| Formula | Space group | Theory | Formation energy per atom [eV/atom] |
|---|---|---|---|
| Te$_2$Se | P2/c, monoclinic | DFT-r2SCAN | 0.03 |
| LiHg$_2$GaS$_4$ | I$\bar{4}$2m, tetragonal | HSE06+D3 | -0.72 |